Simulation summary

Calculations on the gas-phase reaction Rh(allyl)(cod) → Rh(cod) + allyl (cod: 1,5-cyclooctadiene) with a collision-limit estimate on ωB97M-V//PBE0-D3(BJ) (remark: not checked against measurements) yield a log10 of an upper bound on the high-pressure rate constant in s⁻¹ at 200 °C of -14.0, a log10 of an upper bound on the high-pressure rate constant in s⁻¹ at 300 °C of -8.1 and a log10 of an upper bound on the high-pressure rate constant in s⁻¹ at 400 °C of -3.9.
With a collision-limit estimate on r2SCAN-D4//PBE0-D3(BJ), we obtain for the gas-phase reaction GeBr → Ge + Br (remark: not checked against measurements) a log10 of an upper bound on the high-pressure rate constant in s⁻¹ at 200 °C of -23.9, a log10 of an upper bound on the high-pressure rate constant in s⁻¹ at 300 °C of -17.2 and a log10 of an upper bound on the high-pressure rate constant in s⁻¹ at 400 °C of -12.5.
Calculations on the gas-phase reaction MoF5(NHMe) → MoF5 + NHMe with a collision-limit estimate on ωB97M-V//PBE0-D3(BJ) (remark: not checked against measurements; unsure, as CCSD(T) disagrees) yield a log10 of an upper bound on the high-pressure rate constant in s⁻¹ at 200 °C of -1.4, a log10 of an upper bound on the high-pressure rate constant in s⁻¹ at 300 °C of 2.3 and a log10 of an upper bound on the high-pressure rate constant in s⁻¹ at 400 °C of 4.9.
With a collision-limit estimate on ωB97M(2)//PBE0-D3(BJ), we obtain for the gas-phase reaction YCp2(nPr) → YCp2 + nPr (remark: not checked against measurements) a log10 of an upper bound on the high-pressure rate constant in s⁻¹ at 200 °C of -10.7, a log10 of an upper bound on the high-pressure rate constant in s⁻¹ at 300 °C of -5.3 and a log10 of an upper bound on the high-pressure rate constant in s⁻¹ at 400 °C of -1.5.
Calculations on the gas-phase reaction AsCl2(SH) → AsCl2 + SH with a collision-limit estimate on PBE0-D3(BJ) (remark: not checked against measurements) yield a log10 of an upper bound on the high-pressure rate constant in s⁻¹ at 200 °C of -9.7, a log10 of an upper bound on the high-pressure rate constant in s⁻¹ at 300 °C of -5.1 and a log10 of an upper bound on the high-pressure rate constant in s⁻¹ at 400 °C of -1.8.
Calculations on the gas-phase reaction TiEt2 → TiEt + Et with a collision-limit estimate on ωB97M(2)//PBE0-D3(BJ) (remark: not checked against measurements; a ground state's spin is unsure) yield a log10 of an upper bound on the high-pressure rate constant in s⁻¹ at 200 °C of -7.4, a log10 of an upper bound on the high-pressure rate constant in s⁻¹ at 300 °C of -2.7 and a log10 of an upper bound on the high-pressure rate constant in s⁻¹ at 400 °C of 0.5.
With a collision-limit estimate on ωB97M(2)//PBE0-D3(BJ), we obtain for the gas-phase reaction SiH → Si + H (remark: not checked against measurements) a log10 of an upper bound on the high-pressure rate constant in s⁻¹ at 200 °C of -17.7, a log10 of an upper bound on the high-pressure rate constant in s⁻¹ at 300 °C of -11.9 and a log10 of an upper bound on the high-pressure rate constant in s⁻¹ at 400 °C of -7.9.
With a collision-limit estimate on ωB97M(2)//PBE0-D3(BJ), we obtain for the gas-phase reaction [Y(OSiMe3)3]2 → 2 Y(OSiMe3)3 (remark: not checked against measurements) a log10 of an upper bound on the high-pressure rate constant in s⁻¹ at 200 °C of -7.6, a log10 of an upper bound on the high-pressure rate constant in s⁻¹ at 300 °C of -1.6 and a log10 of an upper bound on the high-pressure rate constant in s⁻¹ at 400 °C of 2.6.
Calculations on the gas-phase reaction [Nb(OH)5]2 → 2 Nb(OH)5 with a collision-limit estimate on PBE0-D3(BJ) (remark: not checked against measurements) yield a log10 of an upper bound on the high-pressure rate constant in s⁻¹ at 200 °C of 7.8, a log10 of an upper bound on the high-pressure rate constant in s⁻¹ at 300 °C of 10.2 and a log10 of an upper bound on the high-pressure rate constant in s⁻¹ at 400 °C of 11.9.
Calculations on the gas-phase reaction InH2(NH2) → InH(NH2) + H with a collision-limit estimate on CCSD(T)//PBE0-D3(BJ) (remark: not checked against measurements) yield a log10 of an upper bound on the high-pressure rate constant in s⁻¹ at 200 °C of -16.9, a log10 of an upper bound on the high-pressure rate constant in s⁻¹ at 300 °C of -11.0 and a log10 of an upper bound on the high-pressure rate constant in s⁻¹ at 400 °C of -6.9.
With a collision-limit estimate on ωB97M(2)//PBE0-D3(BJ), we obtain for the gas-phase reaction [V(OEt)4]2 → 2 V(OEt)4 (remark: not checked against measurements; a ground state's spin is unsure) a log10 of an upper bound on the high-pressure rate constant in s⁻¹ at 200 °C of 8.2, a log10 of an upper bound on the high-pressure rate constant in s⁻¹ at 300 °C of 10.6 and a log10 of an upper bound on the high-pressure rate constant in s⁻¹ at 400 °C of 12.2.
With a collision-limit estimate on ωB97M-V//PBE0-D3(BJ), we obtain for the gas-phase reaction ReBr6 → ReBr5 + Br (remark: not checked against measurements; unsure, as CCSD(T) disagrees; spin-orbit coupling is treated only roughly; at the collision or kT/h limit) a log10 of an upper bound on the high-pressure rate constant in s⁻¹ at 200 °C of 13.0, a log10 of an upper bound on the high-pressure rate constant in s⁻¹ at 300 °C of 13.1 and a log10 of an upper bound on the high-pressure rate constant in s⁻¹ at 400 °C of 13.1.
Calculations on the gas-phase reaction Ta(NEt)(NH2)3 → Ta(NEt)(NH2)2 + NH2 with a collision-limit estimate on r2SCAN-D4//PBE0-D3(BJ) (remark: not checked against measurements) yield a log10 of an upper bound on the high-pressure rate constant in s⁻¹ at 200 °C of -27.0, a log10 of an upper bound on the high-pressure rate constant in s⁻¹ at 300 °C of -19.2 and a log10 of an upper bound on the high-pressure rate constant in s⁻¹ at 400 °C of -13.8.
With a collision-limit estimate on ωB97M-V//PBE0-D3(BJ), we obtain for the gas-phase reaction Mo(NtBu)2(NH2)2 → Mo(NtBu)2(NH2) + NH2 (remark: not checked against measurements) a log10 of an upper bound on the high-pressure rate constant in s⁻¹ at 200 °C of -19.5, a log10 of an upper bound on the high-pressure rate constant in s⁻¹ at 300 °C of -12.9 and a log10 of an upper bound on the high-pressure rate constant in s⁻¹ at 400 °C of -8.2.
Calculations on the gas-phase reaction SbBr3 → SbBr2 + Br with a collision-limit estimate on PBE0-D3(BJ) (remark: not checked against measurements) yield a log10 of an upper bound on the high-pressure rate constant in s⁻¹ at 200 °C of -12.7, a log10 of an upper bound on the high-pressure rate constant in s⁻¹ at 300 °C of -7.5 and a log10 of an upper bound on the high-pressure rate constant in s⁻¹ at 400 °C of -3.9.
With a collision-limit estimate on r2SCAN-D4//PBE0-D3(BJ), we obtain for the gas-phase reaction Ru(PhEt)(tBu-dad) → Ru(tBu-dad) + PhEt (PhEt: ethylbenzene, tBu-dad: 1,4-di-tert-butyl-1,4-diazabutadiene) (remark: not checked against measurements; the program warned about an electronic state; a ground state's spin is unsure) a log10 of an upper bound on the high-pressure rate constant in s⁻¹ at 200 °C of -9.4, a log10 of an upper bound on the high-pressure rate constant in s⁻¹ at 300 °C of -4.0 and a log10 of an upper bound on the high-pressure rate constant in s⁻¹ at 400 °C of -0.3.
Calculations on the gas-phase reaction P(SiMe3)Cl2 → PCl2 + SiMe3 with a collision-limit estimate on ωB97M-V//PBE0-D3(BJ) (remark: not checked against measurements) yield a log10 of an upper bound on the high-pressure rate constant in s⁻¹ at 200 °C of -12.8, a log10 of an upper bound on the high-pressure rate constant in s⁻¹ at 300 °C of -7.3 and a log10 of an upper bound on the high-pressure rate constant in s⁻¹ at 400 °C of -3.4.
With a collision-limit estimate on r2SCAN-D4//PBE0-D3(BJ), we obtain for the gas-phase reaction Ru(iPrCp)2 → Ru(iPrCp) + iPrCp (remark: not checked against measurements) a log10 of an upper bound on the high-pressure rate constant in s⁻¹ at 200 °C of -40.1, a log10 of an upper bound on the high-pressure rate constant in s⁻¹ at 300 °C of -29.1 and a log10 of an upper bound on the high-pressure rate constant in s⁻¹ at 400 °C of -21.4.
With a collision-limit estimate on r2SCAN-D4//PBE0-D3(BJ), we obtain for the gas-phase reaction GaCl2(hmds) → GaCl2 + hmds (hmds: bis(trimethylsilyl)amido) (remark: not checked against measurements) a log10 of an upper bound on the high-pressure rate constant in s⁻¹ at 200 °C of -18.7, a log10 of an upper bound on the high-pressure rate constant in s⁻¹ at 300 °C of -11.8 and a log10 of an upper bound on the high-pressure rate constant in s⁻¹ at 400 °C of -7.0.
With a collision-limit estimate on ωB97M(2)//PBE0-D3(BJ), we obtain for the gas-phase reaction SnI2 → SnI + I (remark: not checked against measurements; spin-orbit coupling is treated only roughly) a log10 of an upper bound on the high-pressure rate constant in s⁻¹ at 200 °C of -12.4, a log10 of an upper bound on the high-pressure rate constant in s⁻¹ at 300 °C of -7.5 and a log10 of an upper bound on the high-pressure rate constant in s⁻¹ at 400 °C of -4.1.
Calculations on the gas-phase reaction SiMe2F2 → SiMeF2 + Me with a collision-limit estimate on r2SCAN-D4//PBE0-D3(BJ) (remark: not checked against measurements) yield a log10 of an upper bound on the high-pressure rate constant in s⁻¹ at 200 °C of -23.2, a log10 of an upper bound on the high-pressure rate constant in s⁻¹ at 300 °C of -15.8 and a log10 of an upper bound on the high-pressure rate constant in s⁻¹ at 400 °C of -10.7.
Calculations on the gas-phase reaction Ta(O)Me3 → Ta(O)Me2 + Me with a collision-limit estimate on PBE0-D3(BJ) (remark: not checked against measurements) yield a log10 of an upper bound on the high-pressure rate constant in s⁻¹ at 200 °C of -18.4, a log10 of an upper bound on the high-pressure rate constant in s⁻¹ at 300 °C of -12.0 and a log10 of an upper bound on the high-pressure rate constant in s⁻¹ at 400 °C of -7.5.
With a collision-limit estimate on PBE0-D3(BJ), we obtain for the gas-phase reaction Mg(acac)2(OH2) → Mg(acac)2 + H2O (acac: acetylacetonato) (remark: not checked against measurements) a log10 of an upper bound on the high-pressure rate constant in s⁻¹ at 200 °C of 12.0 and a log10 of an upper bound on the high-pressure rate constant in s⁻¹ at 300 °C of 12.7.
Calculations on the gas-phase reaction RhCp(CO)(PEt3) → RhCp(CO) + PEt3 with a collision-limit estimate on ωB97M(2)//PBE0-D3(BJ) (remark: not checked against measurements; a ground state's spin is unsure) yield a log10 of an upper bound on the high-pressure rate constant in s⁻¹ at 200 °C of -10.8, a log10 of an upper bound on the high-pressure rate constant in s⁻¹ at 300 °C of -5.4 and a log10 of an upper bound on the high-pressure rate constant in s⁻¹ at 400 °C of -1.6.
With a collision-limit estimate on CCSD(T)//PBE0-D3(BJ), we obtain for the gas-phase reaction CoCp(CO)(CNMe) → CoCp(CNMe) + CO (CNMe: methyl isocyanide) (remark: not checked against measurements; a large T1 diagnostic) a log10 of an upper bound on the high-pressure rate constant in s⁻¹ at 200 °C of -1.1, a log10 of an upper bound on the high-pressure rate constant in s⁻¹ at 300 °C of 2.3 and a log10 of an upper bound on the high-pressure rate constant in s⁻¹ at 400 °C of 4.7.
With a collision-limit estimate on PBE0-D3(BJ), we obtain for the gas-phase reaction Al(allyl)Me2 → AlMe2 + allyl (remark: not checked against measurements) a log10 of an upper bound on the high-pressure rate constant in s⁻¹ at 200 °C of -11.5, a log10 of an upper bound on the high-pressure rate constant in s⁻¹ at 300 °C of -6.2 and a log10 of an upper bound on the high-pressure rate constant in s⁻¹ at 400 °C of -2.6.
With a collision-limit estimate on ωB97M(2)//PBE0-D3(BJ), we obtain for the gas-phase reaction Hf(NHEt)(NMe2)3 → Hf(NMe2)3 + NHEt (remark: not checked against measurements) a log10 of an upper bound on the high-pressure rate constant in s⁻¹ at 200 °C of -27.2, a log10 of an upper bound on the high-pressure rate constant in s⁻¹ at 300 °C of -19.1 and a log10 of an upper bound on the high-pressure rate constant in s⁻¹ at 400 °C of -13.4.
With a collision-limit estimate on PBE0-D3(BJ), we obtain for the gas-phase reaction Rh(EtCp)(C2H4)2 → Rh(C2H4)2 + EtCp (remark: not checked against measurements) a log10 of an upper bound on the high-pressure rate constant in s⁻¹ at 200 °C of -15.1, a log10 of an upper bound on the high-pressure rate constant in s⁻¹ at 300 °C of -8.9 and a log10 of an upper bound on the high-pressure rate constant in s⁻¹ at 400 °C of -4.5.
Calculations on the gas-phase reaction P(SH)3 → P(SH)2 + SH with a collision-limit estimate on CCSD(T)//PBE0-D3(BJ) (remark: not checked against measurements) yield a log10 of an upper bound on the high-pressure rate constant in s⁻¹ at 200 °C of -9.2, a log10 of an upper bound on the high-pressure rate constant in s⁻¹ at 300 °C of -4.5 and a log10 of an upper bound on the high-pressure rate constant in s⁻¹ at 400 °C of -1.1.
With a collision-limit estimate on ωB97M(2)//PBE0-D3(BJ), we obtain for the gas-phase reaction [Cd(OtBu)2]2 → 2 Cd(OtBu)2 (remark: not checked against measurements) a log10 of an upper bound on the high-pressure rate constant in s⁻¹ at 200 °C of 1.6, a log10 of an upper bound on the high-pressure rate constant in s⁻¹ at 300 °C of 5.0 and a log10 of an upper bound on the high-pressure rate constant in s⁻¹ at 400 °C of 7.3.
With a collision-limit estimate on r2SCAN-D4//PBE0-D3(BJ), we obtain for the gas-phase reaction Si(NHiPr)(NMe2)3 → Si(NMe2)3 + NHiPr (remark: not checked against measurements) a log10 of an upper bound on the high-pressure rate constant in s⁻¹ at 200 °C of -23.2, a log10 of an upper bound on the high-pressure rate constant in s⁻¹ at 300 °C of -15.4 and a log10 of an upper bound on the high-pressure rate constant in s⁻¹ at 400 °C of -9.9.
With a collision-limit estimate on CCSD(T)//PBE0-D3(BJ), we obtain for the gas-phase reaction AlH2Me → AlH2 + Me (remark: not checked against measurements) a log10 of an upper bound on the high-pressure rate constant in s⁻¹ at 200 °C of -19.9, a log10 of an upper bound on the high-pressure rate constant in s⁻¹ at 300 °C of -13.3 and a log10 of an upper bound on the high-pressure rate constant in s⁻¹ at 400 °C of -8.7.